First-principles data

Calculations on yttrium dicarbide (C2/m, monoclinic) with DFT (r2SCAN) yield a mean interband ε2 from 800 to 2500 nm of 21.
With DFT (r2SCAN), we obtain for cerium monosulfide (Fm-3m, cubic) a mean interband ε2 from 800 to 2500 nm of 22.
With DFT (r2SCAN), we obtain for MoTa₄ (I4/mmm, tetragonal) a mean interband ε2 from 800 to 2500 nm of 18.
With DFT (r2SCAN), we obtain for AuPd₄Co (Pmmm, orthorhombic) a mean interband ε2 from 800 to 2500 nm of 47.
With DFT (r2SCAN), we obtain for MoNb₄Si₃ (I4/mcm, tetragonal) a mean interband ε2 from 800 to 2500 nm of 44.
With DFT (r2SCAN), we obtain for BiSn₃Zn₄Ba₂ (P-4m2, tetragonal) a mean interband ε2 from 800 to 2500 nm of 18.
With DFT (r2SCAN), we obtain for ZrHfO (P3m1, trigonal) a mean interband ε2 from 800 to 2500 nm of 17.
Calculations on TiNbC2 (R-3m) with DFT (r2SCAN) yield a mean interband ε2 from 800 to 2500 nm of 8.7.
Calculations on BiSc₄AsSe₂ (P2/m, monoclinic) with DFT (r2SCAN) yield a mean interband ε2 from 800 to 2500 nm of 8.3.
Calculations on Ga₃InBa₂ (Cm, monoclinic) with DFT (r2SCAN) yield a mean interband ε2 from 800 to 2500 nm of 25.
Calculations on Ru₄Mn₃V (Pmmm, orthorhombic) with DFT (r2SCAN) yield a mean interband ε2 from 800 to 2500 nm of 43.
With DFT (r2SCAN), we obtain for Sr2Pt6SiAs (R-3m) a mean interband ε2 from 800 to 2500 nm of 27.